Formula	Symmetry	System	Method	Remark	Result	experimental value
LiNbO3-type magnesium metatitanate	-	-	HSE06	-	computed smallest direct gap 5.319 eV	MgTiO3 (R-3): band gap = 3.7 eV (298 K)
Rb2TiBr4Cl2	I4/mmm	-	optB88-vdW	-	formation energy -1.97 eV per atom	-
monoclinic GaAl$_3$As$_2$PSb	Pm	(001) biaxial strain, ε = -1%	GFN1-xTB (tight binding)	without LO-TO splitting	highest zone-center phonon 415 cm⁻¹	-
rhombohedral Ca$_2$AuO$_2$Br	R$\bar{3}$m	-	MACE-MPA-0 (machine-learned potential)	-	bulk modulus 57 GPa	-
rhombohedral InGaZnO$_4$ (IGZO)	R3m	-	PBEsol	-	volume 11.7 Å³ per atom	-
monoclinic Hg$_3$ZnSeS$_2$Te	Cm	-	PET-OMAD-S (machine-learned potential)	-	formation energy -0.27 eV per atom	-
SrPbAlNbO6	F-43m	-	mBJ	-	computed band gap 3.63 eV	-
tetragonal ZrTiMo	I4mm	-	MACE-MPA-0 (machine-learned potential)	without LO-TO splitting	highest zone-center phonon 214 cm⁻¹	-